DFT results

At the PBEsol on r²SCAN geometries level, Mo substituting for Ru in amorphous Ru50Ti50 (averaged over sites) (remark: not checked against measurements; a learned potential made the glass) shows a substitution energy (against bulk Mo and bulk Ru) of 0.79 eV.

At the r²SCAN+rVV10 on rescaled rev-vdW-DF2 geometries level, Ge_Ir in Ir(100) (site depth 1.8 Å) (remark: the same calculation in rev-vdW-DF2 missed its lab check on pure metals; the real surface reconstructs, unlike this one; metastable, as the impurity lies over 1 eV lower away from the site) shows a substitution energy (Ge taken from solid Ge, Ir returned to solid Ir) of 0.34 eV and a segregation energy (from the like site 3.8 Å deep, negative if this site is favored) of -0.14 eV.

At the RPBE on rescaled rev-vdW-DF2 geometries level, Br_Mo in Mo(110) (site depth 2.1 Å) (remark: the same calculation in rev-vdW-DF2 missed its lab check on pure metals) shows a substitution energy (Br taken from gaseous HBr minus ½ H2, Mo returned to solid Mo) of 4.33 eV and a segregation energy (from the like site 4.4 Å deep, negative if this site is favored) of 0.24 eV.

According to RPBE on r²SCAN geometries, Ir substituting for Ru in amorphous Ru50Ta50 (averaged over sites) (remark: not checked against measurements; a learned potential made the glass; only 2 sites gave a value) has a substitution energy (against bulk Ir and bulk Ru) of -0.62 eV.

At the rev-vdW-DF2 level, the Si-terminated PtSi(011) surface with one Si atom at 5.1 Å depth replaced by N (lattice constants ordered b < a < c, nitrogen displaced from the site upon relaxation) (remark: this method missed its lab check on pure metals; a whole plane shifted sideways, so it may depend on the slab's size) shows a substitution energy (N taken from gaseous NH3 minus 3/2 H2, Si returned to solid Si) of 3.40 eV.

According to rev-vdW-DF2, O in place of one Ni atom 3.8 Å below the Ni-terminated δ-Ni2Si(100) surface (axes b < a < c, O relaxes off the site) (remark: this method missed its lab check on pure metals; the clean slab may be magnetic) has a substitution energy (O taken from gaseous H2O minus H2, Ni returned to ferromagnetic solid Ni) of 2.33 eV.

According to RPBE on rescaled rev-vdW-DF2 geometries, P in place of one N atom 4.8 Å below the N-terminated ε-TaN(10-11) surface (remark: the same calculation in rev-vdW-DF2 missed its lab check on pure metals) has a substitution energy (P taken from gaseous PH3 minus 3/2 H2, N returned to gaseous NH3 minus 3/2 H2) of 2.83 eV.

According to r²SCAN+rVV10 on rescaled rev-vdW-DF2 geometries, the Al_Ir defect 0.6 Å beneath the Si-terminated (011) surface of IrSi (lattice constants ordered b < a < c, aluminum displaced from the site upon relaxation) (remark: the same calculation in rev-vdW-DF2 missed its lab check on pure metals) has a substitution energy (Al taken from solid Al, Ir returned to solid Ir) of 0.55 eV.

According to rev-vdW-DF2, the Si-terminated C54 TiSi2(111) slab with Cl substituted at one Si site 0.6 Å below the surface (lattice constants ordered a < b < c, chlorine displaced from the site upon relaxation) (remark: this method missed its lab check on pure metals; the clean surface is partly reconstructed) has a substitution energy (Cl taken from gaseous HCl minus ½ H2, Si returned to solid Si) of -0.79 eV and a segregation energy (from the like site 4.4 Å deep, negative if this site is favored) of -2.71 eV.

According to BEEF-vdW on rescaled rev-vdW-DF2 geometries, Si in place of one W atom 1.2 Å below the Si-terminated tetragonal WSi2(112) surface (Si moves off-site on relaxation) (remark: the same calculation in rev-vdW-DF2 missed its lab check on pure metals) has a substitution energy (Si taken from solid Si, W returned to solid W) of 2.80 eV and a segregation energy (from the like site 5.1 Å deep, negative if this site is favored) of -0.82 eV.

According to rev-vdW-DF2, the As_Al defect 4.2 Å beneath the Al/Ru-terminated (110) surface of RuAl (remark: this method missed its lab check on pure metals) has a substitution energy (As taken from gaseous AsH3 minus 3/2 H2, Al returned to solid Al) of -0.21 eV.

At the r²SCAN+rVV10 on rescaled rev-vdW-DF2 geometries level, the As_Ni defect 4.0 Å beneath the Ni/Si-terminated (111) surface of NiSi (indexed with b < a < c) (remark: the same calculation in rev-vdW-DF2 missed its lab check on pure metals; metastable, as a structure with a displaced host atom lies over 1 eV lower) shows a substitution energy (As taken from gaseous AsH3 minus 3/2 H2, Ni returned to ferromagnetic solid Ni) of 2.86 eV.

At the RPBE on rescaled rev-vdW-DF2 geometries level, W in place of one Si atom 0.6 Å below the Si-terminated hexagonal MoSi2(10-11) surface (remark: the same calculation in rev-vdW-DF2 missed its lab check on pure metals) shows a substitution energy (W taken from solid W, Si returned to solid Si) of 2.07 eV and a segregation energy (from the like site 4.5 Å deep, negative if this site is favored) of -0.37 eV.

According to BEEF-vdW on rescaled rev-vdW-DF2 geometries, Cl_Cu in Cu(110) (site depth 2.5 Å) (remark: the same calculation in rev-vdW-DF2 missed its lab check on pure metals) has a substitution energy (Cl taken from gaseous HCl minus ½ H2, Cu returned to solid Cu) of 2.12 eV and a segregation energy (from the like site 3.7 Å deep, negative if this site is favored) of -0.09 eV.

At the RPBE on r²SCAN geometries level, Mg substituting for Ta in amorphous Ta36Si14N50 (averaged over sites) (remark: not checked against measurements; a learned potential made the glass; only 1 site gave a value) shows a substitution energy (against bulk Mg and bulk Ta) of -0.09 eV.

According to rev-vdW-DF2, Si in place of one Ta atom 1.3 Å below the Al-terminated Al3Ta(110) surface (Si relaxes off the site) (remark: this method missed its lab check on pure metals) has a substitution energy (Si taken from solid Si, Ta returned to solid Ta) of 2.00 eV and a segregation energy (from the like site 4.0 Å deep, negative if this site is favored) of -0.21 eV.

According to RPBE on rescaled rev-vdW-DF2 geometries, Ru in place of one Zr atom 4.3 Å below the Si-terminated ZrSi2(021) surface (axes c < a < b) (remark: the same calculation in rev-vdW-DF2 missed its lab check on pure metals) has a substitution energy (Ru taken from solid Ru, Zr returned to solid Zr) of 2.58 eV and a segregation energy (from the like site 4.6 Å deep, negative if this site is favored) of 0.09 eV.

According to BEEF-vdW on rescaled rev-vdW-DF2 geometries, Mg in place of one Al atom 4.7 Å below the Al-terminated θ-CuAl2(001) surface (remark: the same calculation in rev-vdW-DF2 missed its lab check on pure metals) has a substitution energy (Mg taken from solid Mg, Al returned to solid Al) of 0.05 eV.

At the DFT (r2SCAN) level, Mo on Ni's site in amorphous Ni60Nb40 (mean over sites) (remark: not checked against measurements; a learned potential made the glass; only 2 sites gave a value) shows a substitution energy (against bulk Mo and bulk Ni) of 1.09 eV.

At the r²SCAN+rVV10 on rescaled rev-vdW-DF2 geometries level, As in place of one Ti atom 4.2 Å below the TiN(100) surface (remark: the same calculation in rev-vdW-DF2 missed its lab check on pure metals) shows a substitution energy (As taken from gaseous AsH3 minus 3/2 H2, Ti returned to solid Ti) of 6.67 eV.

According to BEEF-vdW on rescaled rev-vdW-DF2 geometries, N substituting for one Ti atom at a depth of 5.1 Å in Si/Ti-terminated Ti5Si3(0001) (N moves off-site on relaxation) (remark: the same calculation in rev-vdW-DF2 missed its lab check on pure metals) has a substitution energy (N taken from gaseous NH3 minus 3/2 H2, Ti returned to solid Ti) of 1.10 eV.

According to rev-vdW-DF2, Al in place of one Pt atom 2.3 Å below the Pt(111) surface (remark: this method missed its lab check on pure metals) has a substitution energy (Al taken from solid Al, Pt returned to solid Pt) of -3.00 eV and a segregation energy (from the like site 4.6 Å deep, negative if this site is favored) of -0.15 eV.

At the RPBE on rescaled rev-vdW-DF2 geometries level, Ag in place of one Mo atom 2.4 Å below the Si-terminated Mo3Si(110) surface (remark: the same calculation in rev-vdW-DF2 missed its lab check on pure metals) shows a substitution energy (Ag taken from solid Ag, Mo returned to solid Mo) of 2.54 eV and a segregation energy (from the like site 4.1 Å deep, negative if this site is favored) of -0.27 eV.

According to r²SCAN+rVV10 on rescaled rev-vdW-DF2 geometries, the Mo_Al defect 4.4 Å beneath the Al/Ir-terminated (110) surface of IrAl (remark: the same calculation in rev-vdW-DF2 missed its lab check on pure metals) has a substitution energy (Mo taken from solid Mo, Al returned to solid Al) of 3.78 eV.

At the rev-vdW-DF2 level, one carbon atom replacing a host atom 3.4 Å beneath the (100) face of ferromagnetic nickel (C moves off-site on relaxation) (remark: this method missed its lab check on pure metals) shows a substitution energy (C taken from gaseous CH4 minus 2 H2, Ni returned to ferromagnetic solid Ni) of 3.05 eV and a segregation energy (from the like site 5.2 Å deep, negative if this site is favored) of 0.03 eV.

At the PBEsol on r²SCAN geometries level, Tl substituting for Pd in amorphous Pd78Cu6Si16 (averaged over sites) (remark: not checked against measurements; a learned potential made the glass) shows a substitution energy (against bulk Tl and bulk Pd) of 0.56 eV.

At the r²SCAN+rVV10 on rescaled rev-vdW-DF2 geometries level, Cu in place of one Si atom in the top plane of the Si-terminated MnP-type RhSi(011) surface (indexed with b < a < c) (remark: the same calculation in rev-vdW-DF2 missed its lab check on pure metals) shows a substitution energy (Cu taken from solid Cu, Si returned to solid Si) of 2.00 eV and a segregation energy (from the like site 4.2 Å deep, negative if this site is favored) of -0.58 eV.

According to r²SCAN+rVV10 on rescaled rev-vdW-DF2 geometries, one Sn solute atom at a top-plane substitutional site of the Rh(211) stepped surface (remark: the same calculation in rev-vdW-DF2 missed its lab check on pure metals; the slab may have a lower magnetic state) has a substitution energy (Sn taken from solid α-Sn, Rh returned to solid Rh) of -2.62 eV and a segregation energy (from the like site 4.5 Å deep, negative if this site is favored) of -2.14 eV.

According to BEEF-vdW on rescaled rev-vdW-DF2 geometries, the Si-terminated NiSi2(111) surface with one Si atom at 4.6 Å depth replaced by Mg (remark: the same calculation in rev-vdW-DF2 missed its lab check on pure metals) has a substitution energy (Mg taken from solid Mg, Si returned to solid Si) of -0.32 eV.

According to RPBE on rescaled rev-vdW-DF2 geometries, Ag_Al in γ-TiAl(110) (Al termination, depth 5.5 Å) (reference cell for Miller indices: 4 atoms) (remark: the same calculation in rev-vdW-DF2 missed its lab check on pure metals) has a substitution energy (Ag taken from solid Ag, Al returned to solid Al) of 0.96 eV.

At the DFT (r2SCAN) level, Re substituting for Ta in amorphous Ru50Ta50 (averaged over sites) (remark: not checked against measurements; a learned potential made the glass; only 2 sites gave a value) shows a substitution energy (against bulk Re and bulk Ta) of 0.54 eV.

According to BEEF-vdW on rescaled rev-vdW-DF2 geometries, the In_Al defect 4.3 Å beneath the Al/Rh-terminated (110) surface of RhAl (remark: the same calculation in rev-vdW-DF2 missed its lab check on pure metals) has a substitution energy (In taken from gaseous InH3 minus 3/2 H2, Al returned to solid Al) of -0.01 eV.